Calculated properties

| Crystal | Space group | Theory | Result |
|---|---|---|---|
| monoclinic C12H10Br2N2 | No. 14 | r2SCAN+rVV10 | hole effective mass along the b axis 3.1 m_e; hole mass along an axis tilted 3° from [101] 4.7 m_e; hole mass along an axis tilted 9° from [10−1] 11 m_e |
| tetragonal Y4Ru3Pd | No. 123 | r2SCAN | average Bader charge of Y 1.54 e; average Bader charge of Ru -1.59 e; average Bader charge of Pd -1.38 e |
| CsAcO2 | P63/mmc | r2SCAN | average QTAIM atomic volume of Cs 33.3 Å³; average QTAIM atomic volume of Ac 22.9 Å³; average QTAIM atomic volume of O 17.5 Å³ |
| tetragonal BiCrGeO6 | No. 102 | r2SCAN+U | elastic shear modulus 103 GPa; elastic modulus 265 GPa; negative ratio of transverse to axial strain 0.28; density 7.25 g/cm^3; bulk modulus of elasticity 201 GPa; Ranganathan–Ostoja-Starzewski anisotropy index 1.6 |
| hexagonal CaY2Cu6 | No. 191 | r2SCAN | ratio of absorption cross-section to particle volume for a small sphere suspended in water at wavelengths of 400 to 700 nm 26 μm²/μm³; ratio of absorption cross-section to particle volume for a small sphere suspended in water at wavelengths of 700 to 1350 nm 4.4 μm²/μm³ |
| hexagonal Zr5CuPb3 | No. 193 | r2SCAN | elastic shear modulus 66.0 GPa; elastic modulus 165 GPa; negative ratio of transverse to axial strain 0.25; density 9.64 g/cm^3; bulk modulus of elasticity 109 GPa; Ranganathan–Ostoja-Starzewski anisotropy index 0.04 |
| trigonal Nb4Ga2CN | No. 164 | r2SCAN | elastic stiffness constant C11 293 GPa; elastic stiffness constant C12 119 GPa; elastic stiffness constant C13 165 GPa; elastic stiffness constant C33 306 GPa; elastic stiffness constant C44 134 GPa; elastic stiffness constant C14 10.1 GPa |
| α-VIr | Cmmm | r2SCAN | L* 82; a* coordinate in CIELAB color space 1; CIELAB b* (+ yellow, − blue) -1; chroma in the CIE L*a*b* colour space 1 |
| orthorhombic BaNi5Ge3 | No. 63 | r2SCAN | Ba 5d contribution to N(E_F) in states per eV per Ba atom 0.34; Ni 3d contribution to N(E_F) in states per eV per Ni atom 0.55; Ge 4s contribution to N(E_F) in states per eV per Ge atom 0.039; Ge 4p contribution to N(E_F) in states per eV per Ge atom 0.34 |
| triclinic C10H18CuN6S2 | No. 2 | HSE06 | theoretical band gap 2.22 eV |
| monoclinic La2NiPd | No. 11 | r2SCAN | elastic stiffness constant C44 15.3 GPa; elastic stiffness constant C55 14.3 GPa; elastic stiffness constant C66 25.0 GPa; elastic stiffness constant C15 -3.0 GPa; elastic stiffness constant C25 3.3 GPa; elastic stiffness constant C35 -2.7 GPa |
| monoclinic C14H8F6N2 | No. 14 | r2SCAN+rVV10 | electron effective mass m_n* (density of states) 11 m_e; effective density of states in the conduction band at 300 K 9e+20 per cm³; energy offset of the second conduction band from the first 0.00 eV; valence band DOS mass 32 m_e; N_v at 300 K 4.5e+21 per cm³; energy offset between the first and second valence bands 0.00 eV |
| hexagonal niobium arsenide | No. 187 | r2SCAN | ω_p 1.99 eV; √⟨v_F²⟩ 3.87 ×10⁵ m/s; λ × ρ_0 53.2 ×10⁻¹⁶ Ω m²; smallest principal plasma frequency 1.69 eV; ω_p,max 2.48 eV; ρ_0λ along the best axis 37.1 ×10⁻¹⁶ Ω m² |
| monoclinic YAlSe3 | No. 8 | r2SCAN+SOC | valence-band spin splitting 0.00 meV; VB spin-splitting coefficient α 0.09 eV Å; energy separation of the spin-split conduction bands 0.00 meV |
| tetragonal Nb2Rh9Cu | No. 123 | r2SCAN | average Bader charge of Nb 1.52 e; average Bader charge of Rh -0.36 e; average Bader charge of Cu 0.23 e |
| tetragonal CaNi2As2 | No. 139 | r2SCAN | Re ε_r at 633 nm wavelength 1.8; imaginary part of the dielectric function at 633 nm 15 |
| monoclinic Mn5Fe | No. 12 | r2SCAN | ρλ along the worst axis 20.6 ×10⁻¹⁶ Ω m² |
| cubic TlAg3TiSe4 | No. 215 | r2SCAN+rVV10 | cell volume per atom 28.1 Å^3/atom |
| orthorhombic Sc5MgZn6 | No. 71 | r2SCAN | L* 75; a* coordinate in CIELAB color space -1; CIELAB b* (+ yellow, − blue) 2; chroma in the CIE L*a*b* colour space 2 |
| ScCrI6 | P-31m | r2SCAN+U+rVV10 | Cr-projected spin moment magnitude from a calculation with spin-orbit coupling 3.20 Bohr magnetons |
| KVO2(SO4) | P212121 | r2SCAN | elastic stiffness constant C44 20.0 GPa; elastic stiffness constant C55 18.9 GPa; elastic stiffness constant C66 14.5 GPa |
| tetragonal ordered NiGa0.8Al0.2 | No. 123 | r2SCAN | DOS at the Fermi level 0.40 per eV per atom |
| orthorhombic SrLa3Se4 | No. 65 | r2SCAN+rVV10 | ω_p 4.05 eV; √⟨v_F²⟩ 6.14 ×10⁵ m/s; λ × ρ_0 19.3 ×10⁻¹⁶ Ω m²; smallest principal plasma frequency 3.84 eV; ω_p,max 4.36 eV; ρ_0λ along the best axis 17.2 ×10⁻¹⁶ Ω m² |
| monoclinic germanium dioxide | No. 9 | r2SCAN+SOC | valence-band spin splitting 3 meV; energy separation of the spin-split conduction bands 0.00 meV |
| Ag4IBr3 | Pmn21 | r2SCAN+rVV10 | cell volume per atom 30.8 Å^3/atom |
| cubic ScFe4In | No. 216 | r2SCAN | number of 5p electrons per indium atom in filled states 2.8; DOS-weighted average of E − E_F over occupied In 5p states -3.25 eV |
| tetragonal TaCrPd6 | No. 123 | r2SCAN | Ta 5d contribution to N(E_F) in states per eV per Ta atom 0.35; Cr 3d contribution to N(E_F) in states per eV per Cr atom 1.06; Pd 4d contribution to N(E_F) in states per eV per Pd atom 0.18 |
| tetragonal ZrTi2Co3 | No. 123 | r2SCAN | cell volume per atom 14.3 Å^3/atom |
| tetragonal Sr2Pd4AgBi3 | No. 115 | r2SCAN+rVV10 | principal EFG component V_zz at the Sr site -0.38 ×10²¹ V/m²; η_Q(Sr) 0.19; unsigned quadrupole coupling constant (QCC) of Sr 2.79 MHz; position of the highest-frequency peak in the strontium NQR spectrum 0.463 MHz; principal EFG component V_zz at the Ag site 5.75 ×10²¹ V/m²; η_Q(Ag) 0.00 |
| ScGaAl | P-6m2 | r2SCAN | interband ε_2 averaged over 800–2500 nm 25 |
| cubic Tl2TiCl6 | No. 225 | r2SCAN+rVV10 | electron effective mass m_n* (density of states) 4.8 m_e; effective density of states in the conduction band at 300 K 2.6e+20 per cm³; energy offset of the second conduction band from the first 0.00 eV; m_h* 0.96 m_e; valence band DOS mass 2.0 m_e; N_v at 300 K 7e+19 per cm³ |
| monoclinic Ir5In2B4 | No. 8 | r2SCAN | Ir 5d contribution to N(E_F) in states per eV per Ir atom 0.36; In 5s contribution to N(E_F) in states per eV per In atom 0.061; In 5p contribution to N(E_F) in states per eV per In atom 0.18; B 2p contribution to N(E_F) in states per eV per B atom 0.095 |